compound & space group & case & method & remark & result \\
\hline
gaseous Ru(OH)2 & - & name: dihydroxoruthenium & ωB97M-V//ωB97X-D3(BJ) & - & spin multiplicity of the ground state 5 \\
Mo(111) slab with adsorbed Al(acac)(CH₃) & - & acac: acetylacetonate & rev-vdW-DF2 & - & d_max(C-O) within the adsorbate 1.43 angstrom \\
clean NiSi(010) slab (Miller indices referred to the Pnma cell with b shortest) & - & C atom (in CH3AlCl; bonded to 3 H and Al) of reacted AlMe2Cl (split into CH3AlCl (on Ni and Si) and CH3 (on Si)), θ = 0.89 nm⁻² & r2SCAN on r2SCAN+rVV10 geometries & the thin slab distorts; the surface is metastable, as it has a lower form; other products may be lower & ground-state Bader charge of C -0.77 e; Bader charge of C with the core hole (hole charge included) -1.36 e; screening electrons gained by the adsorbate with the core hole (Bader count, which overstates charge transfer) 0.51 \\
bare Cu(111) & - & reaction MoO2Cl2 → MoO2Cl* + Cl* at a full inhibitor layer of 3-hexyne (bound by hexyne → C6H9* + ½ H2; 2.7 per nm²), 1.48 nm² cell, gas at 10 Pa & transition-state theory on optB88-vdW//r2SCAN+rVV10 & not checked against measurements; the product can fall back, so it assumes a further step that takes 1 s; with estimated vibrations & log10(net TOF / s⁻¹) at 250 °C, without competing reactions -4.7; log10(net TOF / s⁻¹) at 400 °C, without competing reactions -6.5; log10(net TOF / s⁻¹) at 550 °C, without competing reactions -7.6 \\
bixbyite In₂O₃ & - & Ga_In-Hᵢ associate, +1 charge state, on the indium site with 6 oxygen neighbors between 2.13 and 2.23 Å & r2SCAN & - & Bader charge of one O atom 3.2 Å from the defect center -1.28 e; avg. Bader charge (2 O sites, 3.3 Å from defect center) -1.30 e; avg. Bader charge (2 O sites, 3.7 Å from defect center) -1.29 e; Bader charge of one In atom 3.8 Å from the defect center 1.94 e; Bader charge of one O atom 3.8 Å from the defect center -1.30 e; avg. Bader charge (2 In sites, 4.5 Å from defect center) 1.94 e \\
Ta₃O₈ & Pmma & - & optB88-vdW//rev-vdW-DF2 & not checked against measurements; open d shells are described poorly without a U & formation energy -2.88 eV/atom \\
amorphous multicomponent oxide with In, Ga and Zn cations in a mole ratio of 3:1:1 & - & Ga atom (bonded to 4 O at 1.81 to 1.87 Å) (the lower in coupling of 2 such), quenched, defect-free, sample ID 3 & r2SCAN with semicore states & such values missed their lab check; a learned potential made the glass & ⁷¹Ga NMR quadrupolar coupling parameter C_Q -12.7 MHz \\
4H-SiC & P63mc & N on C's site next to interstitial H, on the quasi-cubic site of C, net spin 0 μB at charge +2 and 1 μB at charge +1 & DD-r2SCAN & a lower electronic state was found; it has rearranged away from the named sites; one charge is never the lowest (negative U); the pair isn't bound at some charges; such values missed their lab check & E(q = +2, R_eq of q = +1) − E(q = +2, R_eq of q = +2) 2.74 eV \\
aqueous Si-N scission with HF₂⁻ as the etching species (Si(OH)₃-NHBH₂ cluster for SiBN) & - & 1 M etchant, 3 more waters treated explicitly, associative channel & PBE0-D3(BJ)/SMD//B3LYP-D4 & this method missed its lab check; ωB97M-V's Si-N barriers are far below those from measured etch rates & Δ‡G at 25 °C (greatest increase from the reactants or any preceding local minimum) 74.7 kJ/mol; log10(k_Eyring/s⁻¹) per bond at 25 °C with 1 mol/L etchant -0.3 \\
amorphous multicomponent oxide with In, Ga and Zn cations in a mole ratio of 1:2:1 & - & Ga atom (bonded to 4 O; 3.84 Å from the defect) at an O vacancy holding one H (charge -1; as H on metal; the missing O was bonded to 1 In and 2 Ga; nearest metals In at 1.6 Å, Ga at 1.7 Å, Ga at 2.0 Å, Zn at 3.4 Å and In at 3.8 Å) & r2SCAN & not checked against measurements; a learned potential made the glass; metals trap two of the electrons, and in HSE06 such forms are almost never as stable as charge +1; without the cell's charged background, about 0.2 eV higher per unit of positive charge; with the core hole its sign may differ & Ga 1s XPS binding energy shift (initial-state approximation) referenced to the mean of all Ga sites in the defect-free film 0.13 eV; initial-state Ga 1s core-level binding energy shift relative to the same atom in the defect-free structure -0.09 eV \\
gaseous MnI & - & name: manganese monoiodide & r2SCAN-D4//ωB97X-D3(BJ) & not checked against measurements; probably a little low, as the bonds to iodine come out too short & vertical electron affinity EA_v 1.17 eV; vertical electron detachment energy of the anion 1.47 eV \\
CH₃OH* on Si-terminated Mo₃Si(110) & - & - & optB88-vdW//rev-vdW-DF2 & the same calculation in rev-vdW-DF2 missed its lab check on binding energies & ΔG of adsorption at 200 °C and a pressure of 10 Pa, harmonic adsorbate model 0.45 eV; ΔG of adsorption at 300 °C and a pressure of 10 Pa, harmonic adsorbate model 0.69 eV; ΔG of adsorption at 400 °C and a pressure of 10 Pa, harmonic adsorbate model 0.93 eV \\